ordered HfSn0.5Ge0.5O4 in C222, orthorhombic was studied in AM05 (remark: doubtful: it includes the strain energy of another functional's geometry), where its energy of mixing ΔE_mix (reference states: HfSnO4 and HfGeO4, both in space group I-4m2) equals 5.469 meV atom⁻¹.